Computed values

- a free-standing (011) film of 8 cation layers cut from monoclinic (P21/c) ZrO2, with 1 × (O replaced by 2 F) on each face per 38 Å² cell: r2SCAN+rVV10 (remark: not checked against measurements) E<sub>surf</sub> (mean of both faces, relative to the crystal and free HF and H2O at 0 K) 0.41 J m-2, energy above the monoclinic bulk (space group P21/c), with HF and H<sub>2</sub>O referenced to the free molecules at 0 K 122.5 meV per cation, reaction energy relative to the bare film per O replaced by 2 F, consuming HF and releasing H<sub>2</sub>O (negative if favorable) -3.285 eV, magnitude of the vacuum-level step across the film 0.00 eV, change in ionization potential relative to the bare film (from the bulk VBM, averaged over both surfaces) 1.93 eV
- free-standing (100) slab of monoclinic (P21/c) HfO<sub>2</sub> with 6 cation layers, 2 O replaced by NH on each surface per 27 Å² cell: r2SCAN on r2SCAN+rVV10 geometries (remark: not checked against measurements) E<sub>surf</sub> (mean of both faces, relative to the crystal and free NH3 and H2O at 0 K) 2.98 J m-2, energy above the monoclinic bulk (space group P21/c), with NH<sub>3</sub> and H<sub>2</sub>O referenced to the free molecules at 0 K 844.5 meV per cation, formation energy per NH replacing one O of the pristine slab, using NH<sub>3</sub> and producing H<sub>2</sub>O (negative if favorable) 0.866 eV
- a free-standing (001) film of 6 cation layers cut from tetragonal (P42/nmc) Hf0.5Zr0.5O2, indexed on a 3.6 × 3.6 × 5.2 Å cell, Hf and Zr in alternate planes, at +1.5% biaxial strain, bare, held to its symmetry: LDA on r2SCAN+rVV10 geometries (remark: not checked against measurements; keeps its phase only while its symmetry is held) E<sub>surf</sub> (mean of both faces, relative to the equally strained crystal) 1.69 J m-2, energy difference ΔE relative to the undeformed monoclinic (P21/c) bulk crystal 606.5 meV per cation, magnitude of the vacuum-level step across the film 0.00 eV